Computed values

Pd (111) on fluorite-type CdF2 (111) was studied in r2SCAN+rVV10, where its interfacial distance equals 2.29 Å.
the SrPd5 (0001)/cubic ZnS (110) interface was studied in r2SCAN+rVV10 with HSE06 band edges (remark: this method failed a lab check: a barrier's change between two metals on one substrate), where its ΦBn equals 1.40 eV and its ΦBp equals 2.00 eV.
TiTe2/ZrSe2 monolayer was studied in r2SCAN+rVV10 with HSE06 band edges (remark: this method failed a lab check: a barrier's change between two contacts, against spectra), where its ΦBn equals 0.276 eV and its ΦBp equals 0.767 eV.
a BaGeO3 (001)/monoclinic Ga2O3 (100) stack was studied in r2SCAN+rVV10 with HSE06 band edges, where its valence band step from Ga2O3 to BaGeO3 equals -0.123 eV and its conduction band step from Ga2O3 to BaGeO3 equals 1.21 eV.
Ir (001) on B-type pentoxide-type Nb2O5 (111) was studied in r2SCAN+rVV10 (remark: this method failed a lab check: a work of adhesion's change between two substrates), where its W_sep equals 1.28 J m-2, its work of adhesion (limited to the metal's work of cohesion) equals 1.28 J m-2 and its wetting angle equals 130 °.
a film of RuO2 (100) on Bi2Te3 (0001) was studied in r2SCAN+rVV10 (remark: this method failed a lab check: work of separation), where its W_sep equals 0.281 J m-2.
a film of TiTc (111) on Ag3PS4 (010) was studied in r2SCAN+rVV10 (remark: this method failed a lab check: work of separation), where its W_sep equals 2.89 J m-2.
La on Si(001) was studied in r2SCAN with HSE06 band edges, where its ΦBn equals 0.159 eV and its ΦBp equals 0.960 eV. Experiment gives La on Si a Schottky barrier for electrons of 0.4 eV (n-type) and a Schottky barrier for holes of 0.7 eV (p-type).
an InAs (110)/CaCrO4 (101) stack was studied in r2SCAN+rVV10 with HSE06 band edges, where its valence band step from CaCrO4 to InAs equals 2.86 eV and its conduction band step from CaCrO4 to InAs equals -0.407 eV.
a film of NbC (100) on HoAuSn (110) was studied in r2SCAN+rVV10, where its shortest nearest-neighbour distance across the interface equals 2.45 Å and its interface dipole barrier equals -0.173 eV.
In2Se3-tet on GaGeTe was studied in r2SCAN+rVV10, where its E_bind equals 12.2 meV Å⁻², its interlayer distance equals 3.66 Å and its interfacial dipole step ΔV equals 0.0999 eV.
Within r2SCAN+rVV10, a film of Zr (0001) on V (110), coincidence cell 3 is found to have a W_sep of 4.17 J m-2, a shortest nearest-neighbour distance across the interface of 2.61 Å and a ΔΦ (Zr relative to V) of -0.642 eV.